Simulation summary

| compound | space group | system | method | remark | substitution energy [eV] |
|---|---|---|---|---|---|
| ferric titanate | C2/c | tantalum atom occupying a titanium lattice site (TaTi), 1 in 4 | r²SCAN+rVV10 | - | 0.6 |
| 2H-silver aluminate | - | chromium atom occupying a silver lattice site (CrAg), 1 in 8 | DFT-r2SCAN | - | -0.5 |
| Cd5ZnS5Te | P3m1 | mercury atom occupying a cadmium lattice site (HgCd) (site 3 of 5), 1 in 20 | r²SCAN+D3(BJ) | - | 1.2 |
| V2TiMoO8 | Cmm2 | sulfur atom occupying an oxygen lattice site (S_O) (site 3 of 4), 1 in 16 | DFT-HSE06 | doubtful: it includes the strain energy of another functional's geometry | 3.6 |